Computed values

Task: estimate the GGA-PBE result for GaTaCGe (No. 156) (biaxially strained by +1% in the (0001) plane).
Answer: out-of-plane strain normal to (0001) -0.748 %